Relaxed structures from a DFT study of these cases:
- an N dangling bond (backed by two Si) with added H near the interface of Si3N4 on the polar faces of Al0.25Ga0.75N
- an N dangling bond (backed by two Si) near the interface of Si3N4 on the polar faces of Al0.25Ga0.75N

They can include metastable forms and reference structures, such as a clean host or a free molecule. Learned potentials proposed many of the starting structures, and made any amorphous part.

A periodic cell (Al20Ga55H20N146Si50, charge +2, net moment 1 μB), relaxed in HSE06:
291
Lattice="11.4786 0 0 -0.4415 11.4701 0 -0.3003 -0.2072 23.7841" pbc="T T T"
H 7.278 10.316 0.013
N 10.191 1.205 0.466
N 0.031 6.632 0.531
N 9.171 4.408 0.672
N 6.985 1.982 0.789
N 3.826 2.718 0.821
N 0.743 3.521 0.83
N 6.082 5.027 0.756
N 2.121 8.905 0.832
N 10.556 9.682 0.818
N 4.3 11.079 0.762
N 1.631 0.42 0.945
N 8.292 7.372 0.909
N 5.237 8.046 0.896
N 7.462 10.424 0.998
N 3.074 5.801 1.061
Ga 8.737 2.493 1.239
Ga 10.118 7.867 1.329
Al 9.243 10.971 1.31
Ga 6.535 0.277 1.42
Ga 3.359 0.882 1.43
Al 0.388 1.667 1.351
Ga 5.688 3.185 1.397
Ga 10.937 4.868 1.395
Ga 7.84 5.572 1.439
Ga 1.702 7.115 1.402
Al 0.825 10.199 1.416
Ga 2.536 3.993 1.481
Al 4.844 6.289 1.463
Ga 6.99 8.641 1.542
Ga 3.899 9.341 1.491
N 8.786 2.512 3.245
N 9.222 10.933 3.228
N 0.355 1.755 3.266
N 10.957 4.843 3.304
N 10.098 7.837 3.287
N 0.857 10.069 3.32
N 6.521 0.202 3.366
N 3.487 0.955 3.374
N 5.655 3.317 3.351
N 2.573 4.069 3.397
N 7.814 5.545 3.359
N 4.797 6.319 3.354
N 1.739 7.098 3.357
N 6.938 8.607 3.445
N 3.89 9.319 3.412
Ga 1.681 0.443 3.916
Ga 10.091 1.237 3.938
Ga 6.996 2.006 3.929
Ga 10.539 9.646 3.931
Ga 3.908 2.744 3.994
Ga 0.784 3.515 3.971
Ga 9.191 4.279 3.95
Al 6.084 5.044 3.975
Al 3.033 5.825 3.97
Ga -0.052 6.601 3.995
Ga 8.323 7.339 3.978
Al 5.207 8.085 4.014
Al 2.137 8.861 4
Ga 7.448 10.433 3.969
Ga 4.341 11.145 4.035
N 1.69 0.452 5.886
N 10.092 1.221 5.888
N 6.983 1.953 5.898
N 3.888 2.744 5.928
N 0.773 3.538 5.917
N 9.245 4.293 5.896
N 6.097 5.04 5.855
N 2.993 5.837 5.864
N -0.033 6.555 5.936
N 8.33 7.353 5.91
N 5.185 8.118 5.888
N 2.158 8.841 5.895
N 10.531 9.645 5.88
N 7.418 10.448 5.918
N 4.362 11.122 5.982
Al 6.543 0.205 6.53
Ga 8.759 2.489 6.513
Ga 5.666 3.252 6.532
Ga 2.564 4.039 6.531
Al 10.975 4.796 6.519
Ga 7.869 5.552 6.496
Ga 4.774 6.316 6.527
Al 1.713 7.09 6.504
Ga 10.107 7.87 6.533
Ga 6.972 8.638 6.504
Al 3.89 9.357 6.524
Ga 9.206 10.911 6.544
Ga 3.445 0.953 6.564
Ga 0.378 1.725 6.554
Ga 0.825 10.141 6.551
N 6.532 0.204 8.433
N 10.984 4.785 8.411
N 7.822 5.543 8.431
N 1.722 7.084 8.391
N 6.941 8.615 8.447
N 3.918 9.317 8.414
N 3.417 0.988 8.527
N 0.413 1.691 8.522
N 8.758 2.489 8.455
N 5.629 3.274 8.491
N 2.611 3.998 8.487
N 4.822 6.305 8.483
N 10.102 7.9 8.473
N 0.843 10.183 8.524
N 9.21 10.908 8.496
Ga 9.194 4.299 9.024
Ga -0.047 6.592 9.028
Ga 8.31 7.349 9.014
Al 5.22 8.082 9.031
Ga 10.091 1.226 9.118
Ga 6.982 1.984 9.082
Al 3.898 2.74 9.091
Ga 0.83 3.507 9.108
Al 6.105 5.023 9.05
Ga 3.018 5.806 9.087
Ga 2.149 8.85 9.111
Ga 7.426 10.398 9.08
Ga 4.307 11.121 9.061
Al 1.708 0.447 9.176
Ga 10.554 9.682 9.188
N 9.192 4.299 10.948
N 6.126 4.991 10.95
N 8.339 7.368 10.924
N 5.207 8.07 10.922
N 3.906 2.743 11.003
N -0.023 6.627 10.954
N 7.431 10.397 11.044
N 4.262 11.031 11.005
N 1.674 0.448 11.112
N 10.078 1.288 11.07
N 7.035 1.964 11.055
N 0.82 3.502 11.097
N 2.966 5.822 11.056
N 2.173 8.789 11.08
N 10.553 9.738 11.209
Ga 10.959 4.853 11.525
Ga 6.466 0.149 11.582
Al 8.783 2.566 11.574
Ga 5.679 3.215 11.605
Ga 7.867 5.608 11.578
Ga 4.789 6.261 11.553
Ga 10.093 7.885 11.602
Ga 6.983 8.584 11.561
Al 3.921 9.25 11.601
Ga 3.472 0.936 11.706
Al 0.356 1.732 11.681
Ga 2.602 4.022 11.684
Al 1.66 7.059 11.675
Ga 9.132 11.013 11.748
Ga 0.932 10.1 11.86
H 3.73 1.113 13.286
H 0.304 1.78 13.279
N 6.113 0.005 13.418
N 8.898 2.936 13.381
N 6.97 8.256 13.45
N 10.786 5.152 13.462
N 8.058 5.751 13.498
N 4.97 6.096 13.469
N 9.99 7.773 13.494
N 1.404 7.097 13.56
N 4.046 8.673 13.558
N 5.596 3.13 13.745
N 2.997 4.228 13.694
N 9.033 -0.01 13.803
N 1.556 9.796 13.811
H 6.584 3.36 13.91
H -0.051 4.458 13.868
Si 9.13 4.545 13.935
H 4.246 9.608 13.947
Si 8.389 7.391 14.009
Si 5.477 7.619 14.048
Si -0.222 6.799 14.118
Si 4.659 4.642 14.265
Si 2.373 8.323 14.32
Si 5.643 1.329 14.446
H 9.336 10.977 14.357
Si 6.972 11.169 14.483
Si 8.845 1.709 14.551
Si 0.905 10.607 15.096
N 7.276 1.365 15.154
N 0.534 3.462 15.168
Si 2.152 3.898 15.202
N 1.549 0.82 15.342
N 10.685 10.679 15.514
N 9.154 4.317 15.611
N 10.104 1.848 15.749
N 3.378 2.77 15.669
N 8.459 7.847 15.713
N 4.67 0.492 15.756
N 5.68 7.649 15.757
N 6.587 10.17 15.786
N -0.393 6.778 15.869
N 4.737 4.841 15.976
N 2.798 8.04 16.015
Si -0.072 0.839 16.105
Si 3.04 1.181 16.109
Si 10.545 3.466 16.082
H 8.98 5.122 16.196
N 1.948 5.276 16.256
Si 7.032 8.582 16.293
Si 9.804 7.589 16.748
N 1.287 10.046 16.739
Si 4.368 7.944 16.75
Si 5.278 10.873 16.773
H 6.427 2.057 16.926
Si 4.558 3.354 16.856
Si 0.469 5.758 17.018
Si 3.453 5.411 17.07
Si -0.368 10.225 17.136
Si 2.502 9.175 17.441
N 4.234 9.592 17.364
N 11.036 4.241 17.5
N 5.697 2.359 17.577
H 6.813 6.054 17.705
N -0.136 0.345 17.84
N 2.598 1.389 17.75
N 10.307 8.93 17.775
N 6.845 0.127 18.027
N 3.49 4.003 18.04
N 9.402 6.45 17.954
N 4.058 6.716 17.96
N 7.078 8.772 18.006
H 2.009 0.656 18.12
N 0.604 6.751 18.445
H 8.72 2.167 18.58
Si 7.934 6.009 18.659
Si 7.372 10.368 18.724
Si 2.67 2.735 18.794
Si 10.055 3.906 18.944
Si 5.91 1.281 19.014
N 9.649 2.225 18.982
N 8.359 4.448 19.218
Si 10.568 6.529 19.238
N 2.11 8.855 19.176
Si 10.368 0.698 19.261
N 8.983 10.686 19.337
Si 10.114 9.311 19.477
Si 6.504 8.137 19.572
Si 4.279 6.3 19.683
N 4.984 -0.055 19.807
N 1.303 3.046 19.822
Si 1.606 7.279 19.785
N 3.817 2.303 19.969
N 5.419 4.918 20.031
N 10.939 4.998 19.959
N 2.568 5.874 20.129
N 7.497 6.873 20.109
N 4.896 7.94 20.124
N 6.394 2.498 20.222
N 9.899 7.793 20.174
N 6.645 9.767 20.167
N 2.141 0.335 20.337
Si 7.1 4.068 20.297
N -0.022 9.902 20.428
Si 1.719 10.078 20.41
Si 1.139 4.674 20.473
Si 3.772 0.739 20.645
Si 4.89 3.377 20.608
Si 4.787 9.752 20.648
Si 1.127 1.606 20.896
H -0.383 10.709 20.95
N 10.99 0.945 20.99
Si 8.691 7.392 21.32
N 0.7 7.375 21.403
H 0.157 8.237 21.352
N 3.139 9.902 21.509
Si 7.264 10.103 21.766
N 8.372 0.288 22.01
N 7.344 4.33 22.035
N 0.799 4.844 22.202
N 9.543 6.038 22.214
N 8.198 8.754 22.183
H 7.568 0.838 22.328
N 4.068 0.948 22.324
N 4.493 3.658 22.266
N 5.531 10.155 22.251
Si 9.811 1.258 22.365
N 1.664 2.303 22.387
N 10.113 3.045 22.377
H 5.45 6.143 22.397
Si -0.174 6.247 22.48
Si 8.957 4.413 22.684
Si 5.766 4.75 22.78
Si 4.05 10.834 22.795
Si 3.415 2.411 22.881
Si 0.363 3.352 22.884
H 1.88 8.689 23.595
H 10.203 9.457 23.58
H 7.939 7.333 23.685
H 4.984 7.906 23.662
